DFT results

- PrCsS2 [R-3m, #166], substitutional Cl impurity at the S site (Cl_S), growth conditions giving the lowest defect formation energy: r2SCAN+rVV10 with HSE06 band edges (remark: further charges may be stable) ΔE_f(q = +1) with the Fermi energy at the VBM -1.86 eV, ΔE_f(q = 0) with the Fermi energy at the VBM 1.10 eV
- YScO3 [P63/mmc], (10-10) surface, ending in ScO2 over Y2O2, from the bulk band edges: r²SCAN CBM depth below vacuum 2.0 eV